First-principles data

Task: estimate the r²SCAN+rVV10//rev-vdW-DF2 result for the reaction Ir(EtCp)(cod)* + O* → Ir(EtCp)* + cyclo[CH(O)CH2CH2CHCHCH2CH2CH]* on Ir(111) precovered with 5.0 O per nm² (1.61 nm² cell, cod: 1,5-cyclooctadiene) (remark: the same calculation in rev-vdW-DF2 missed its lab check on clean surfaces' barriers; DFT didn't follow the whole path).
Answer: energy barrier measured from the isolated adsorbed reactants 2.36 eV